Pt₄PdZn₅(110) in P4/mmm, 8.0 Å thick layer
functional: r²SCAN+SOC
E_vac − EF: 4.7 eV

Au₄InSi(100) in P1̄, 4.5 Å thick layer
functional: r2SCAN
E_vac − EF: 4.6 eV

Sc₄GaC₂Bi(112̄0) in P6̄m2, 8.4 Å thick layer
functional: r²SCAN+D3(BJ)
E_vac − EF: 2.8 eV

Hf2InC in R3m, (11-20) surface, 6.6 Å film
functional: HSE06
E_vac − EF: 3.5 eV

Co₄ZnGa₃(110) in P4/mmm, 6.0 Å thick layer
functional: HSE06
remark: doubtful
E_vac − EF: 4.3 eV

MgPtCuIn(110) in F4̄3m, 9.0 Å thick layer
functional: r²SCAN+SOC
remark: doubtful
E_vac − EF: 4.1 eV

Ti₄TaFe₅(110) in P4/mmm, 6.2 Å thick layer
functional: PBEsol
E_vac − EF: 4.6 eV

ε-FeSi in P213, (001) surface, 6.6 Å film
functional: r2SCAN
E_vac − EF: 4.4 eV

LaZnAl(110) in C2/m, 3.9 Å thick layer
functional: r2SCAN
E_vac − EF: 3.2 eV

Sr3Pd2Ge4, (110) film, about 8 Å thick (on the ordered crystal's own axes)
functional: PBEsol
E_vac − EF: 3.5 eV

HfTaC₂(101) in P4/nmm, 9.0 Å thick layer
functional: r²SCAN+SOC
E_vac − EF: 4.3 eV

ZrMoGe in Pnma, (100) surface, 7.0 Å film
functional: LDA
E_vac − EF: 3.4 eV